Calculated properties

[r2SCAN+rVV10] TaHSe2 (space group R3m): m* of holes parallel to the (001) plane = 0.81 m_e, c-axis hole effective mass = 1.3 m_e